DFT results

optB88-vdW gives hafnium chloride (HfCl$_{4}$) (#13) (remark: doubtful) a direction-averaged hole mass m$_{h}$ (harmonic mean) of 1.696 m0.
DFT (PBEsol) predicts that strontium bismuth niobium oxide (Sr$_{2}$BiNbO$_{6}$) (#25) (remark: doubtful) has a direction-averaged hole mass m$_{h}$ (harmonic mean) of 1.142 m0.
DFT (PBE) gives NaGaSe2 (I4/mcm) a direction-averaged hole mass m$_{h}$ (harmonic mean) of 0.638 m0.
PBE+D3(BJ) gives Al2PAs (R3m) (+3% uniaxial strain along [0001]) a direction-averaged hole mass m$_{h}$ (harmonic mean) of 0.268 m0.
RPBE+U predicts that sodium vanadium oxide (Na$_{3}$VO$_{4}$) (#121) (remark: doubtful) has a direction-averaged hole mass m$_{h}$ (harmonic mean) of 7.000 m0.
In experiments on unstrained TiO2 (anatase, I41/amd), the hole mass is 0.8 m_e (298 K). GFN1-xTB (tight binding) gives TiO$_{2}$-II (+1.6% uniaxial strain along [001], other dimensions held) a direction-averaged hole mass m$_{h}$ (harmonic mean) of 1.152 m0, an energy relative to the unstrained structure of 2.077 meV/atom and a uniaxial stress (+ tensile, − compressive) of 4.424 GPa.
GFN1-xTB (tight binding) gives ordered Ge$_{0.3}$Si$_{0.7}$ (#44) (+0.8% biaxial strain in the (001) plane) (remark: doubtful: the gap is so narrow that the bands may be inverted) a direction-averaged hole mass m$_{h}$ (harmonic mean) of 0.222 m0.
r2SCAN+rVV10 gives B2O3 (R-3c) (+2% biaxial strain in the (0001) plane) (remark: doubtful) a direction-averaged hole mass m$_{h}$ (harmonic mean) of 1.951 m0.
When unstrained PbS (Fm-3m) is measured, the hole mass is 0.1 m_e (approximate). GLLB-SC gives B1 PbS (+2.4% uniaxial strain along [001], other dimensions held) a direction-averaged hole mass m$_{h}$ (harmonic mean) of 0.185 m0.
DFT (PBEsol) gives a sheet of YTe2I2 a direction-averaged hole mass m$_{h}$ (harmonic mean) of 2.588 m0.
DFT (PBE) gives yttrium niobium oxide (YNbO$_{4}$) (#115) a direction-averaged hole mass m$_{h}$ (harmonic mean) of 1.464 m0.
rSCAN predicts that InGa2AlP4 (Pm) (+2% uniaxial strain along [001]) has a direction-averaged hole mass m$_{h}$ (harmonic mean) of 0.302 m0, an energy relative to the unstrained structure of 3.442 meV/atom and a uniaxial stress (+ tensile, − compressive) of 2.569 GPa.
DFT (PBE) gives Zn4GeSiO8 (I-4) (+2% uniaxial strain along [110]) (remark: doubtful) a direction-averaged hole mass m$_{h}$ (harmonic mean) of 3.336 m0.
DFT (PBE) predicts that lanthanum yttrium aluminum oxide (LaYAl$_{2}$O$_{6}$) (#155) has a direction-averaged hole mass m$_{h}$ (harmonic mean) of 0.994 m0.
DFT (LDA) predicts that Mg$_{2}$Cd$_{3}$STe$_{4}$ (#8) (-1.6% uniaxial strain along [010]) (remark: doubtful) has a direction-averaged hole mass m$_{h}$ (harmonic mean) of 0.528 m0.
PBE+D3(BJ) predicts that magnesium cadmium zinc sulfide (MgCdZnS$_{3}$) (#156) has a direction-averaged hole mass m$_{h}$ (harmonic mean) of 0.461 m0.
WC gives a sheet of CdI2 (+1% biaxial strain in its plane) a direction-averaged hole mass m$_{h}$ (harmonic mean) of 0.671 m0.
r2SCAN+D3(BJ)-ATM gives tin zinc oxide (Sn$_{3}$ZnO$_{4}$) (#42) a direction-averaged hole mass m$_{h}$ (harmonic mean) of 1.034 m0 and a total energy minus that of the Pmm2 configuration in which 35% of pairs are unlike of -7.883 meV/atom.
DFT (LDA) predicts that copper gold rhenium oxide (CuAuRe$_{2}$O$_{8}$) (#82) (remark: doubtful) has a direction-averaged hole mass m$_{h}$ (harmonic mean) of 2.614 m0.
DFT (PBEsol) gives ilmenite-type CdSnO$_{3}$ (remark: doubtful) a direction-averaged hole mass m$_{h}$ (harmonic mean) of 2.544 m0.
DFT (r2SCAN) gives strontium calcium hafnium oxide (SrCaHf$_{2}$O$_{6}$) (#121) (-2.4% biaxial strain in the (001) plane) (remark: doubtful) a direction-averaged hole mass m$_{h}$ (harmonic mean) of 0.844 m0.
PBE+D3(BJ) predicts that GaZnInO4 (R3m) (at 7.5 GPa) has a direction-averaged hole mass m$_{h}$ (harmonic mean) of 1.111 m0.
DFT (LDA) gives InSbSe$_{3}$ (#160) (+1.5% biaxial strain in the (0001) plane) a direction-averaged hole mass m$_{h}$ (harmonic mean) of 0.276 m0, an energy relative to the unstrained structure of 3.206 meV/atom and a mean in-plane stress (negative in compression) of 1.387 GPa.
r2SCAN+D3(BJ)-ATM predicts that strontium calcium titanium oxide (SrCaTi$_{2}$O$_{6}$) (#65) has a direction-averaged hole mass m$_{h}$ (harmonic mean) of 1.144 m0.
DFT (LDA) gives Ga$_{6}$P$_{5}$As (#8) a direction-averaged hole mass m$_{h}$ (harmonic mean) of 0.164 m0.
DFT (r2SCAN) predicts that barium strontium zirconium oxide (BaSrZr$_{2}$O$_{6}$) (#63) (remark: doubtful) has a direction-averaged hole mass m$_{h}$ (harmonic mean) of 2.077 m0.
optB86b-vdW gives BAlPSb (P3m1) a direction-averaged hole mass m$_{h}$ (harmonic mean) of 0.267 m0.
DFT (LDA) gives As$_{2}$O$_{5}$ (#43) (remark: doubtful) a direction-averaged hole mass m$_{h}$ (harmonic mean) of 2.222 m0.
DFT (PBE) gives Cs2SiTe4 (P-1) (remark: doubtful) a direction-averaged hole mass m$_{h}$ (harmonic mean) of 1.058 m0.
DFT (PBE) gives ordered Hf$_{0.75}$Ti$_{0.25}$O$_{2}$ (#25) a direction-averaged hole mass m$_{h}$ (harmonic mean) of 1.701 m0.
DFT (r2SCAN) predicts that HfZrTiSiO$_{8}$ (#3) (+2% biaxial strain in the (100) plane, other dimensions held) (remark: doubtful) has a direction-averaged hole mass m$_{h}$ (harmonic mean) of 3.042 m0 and an energy relative to the unstrained structure of 12.04 meV/atom.
DFT (PBE) gives CdZn4Te5 (I-4m2) (+1% uniaxial strain along [001]) a direction-averaged hole mass m$_{h}$ (harmonic mean) of 0.191 m0.